DFT results

TiNI (space group Pmmn, No. 59) | r2SCAN+rVV10 | exfoliation energy: 17.5 meV/Å² | exfoliation energy: 40 meV/atom | layer ionisation energy: 5.57 eV | layer electron affinity: 5.41 eV
BiNi2Te3 (space group C2/m, No. 12) | r2SCAN+rVV10 | exfoliation energy: 37.0 meV/Å² | exfoliation energy: 159 meV/atom | layer states at Fermi level: 0.39 per eV per atom | layer work function: 4.60 eV | layer thickness between outermost nuclei: 2.94 Å
Ba4RhO (space group P2/m, No. 10) | r2SCAN+rVV10 | exfoliation energy: 42.5 meV/Å² | exfoliation energy: 218 meV/atom | exfoliation energy from a better stacking: 43.6 meV/Å² | layer states at Fermi level: 0.75 per eV per atom | layer work function: 2.89 eV
TaS3 (space group P21/m) | r2SCAN+rVV10 | exfoliation energy: 23.6 meV/Å² | exfoliation energy: 57 meV/atom | layer ionisation energy: 6.05 eV
LiBH4·H2O (space group P21/c, No. 14) | r2SCAN+rVV10 | exfoliation energy: 18.7 meV/Å² | exfoliation energy: 31 meV/atom | layer ionisation energy: 7.60 eV | layer electron affinity: 0.77 eV
Ra(NH3)2(BH4)2 (space group Pnc2, No. 30) | r2SCAN+rVV10 | exfoliation energy: 15.1 meV/Å² | exfoliation energy: 23 meV/atom | exfoliation energy without relaxing the layer: 18.6 meV/Å²
Ba2CuGe (space group R3m, No. 160) | r2SCAN+rVV10 | exfoliation energy: 38.0 meV/Å² | exfoliation energy: 163 meV/atom | layer states at Fermi level: 0.60 per eV per atom | layer work function: 2.99 eV | layer net moment: 0.87 μB per formula unit
Fe2Ga2S5 (space group P63/mmc, No. 194) | r2SCAN+rVV10 | exfoliation energy: 16.9 meV/Å² | exfoliation energy: 22 meV/atom | layer states at Fermi level: 0.55 per eV per atom | layer work function: 4.15 eV | layer thickness between outermost nuclei: 11.62 Å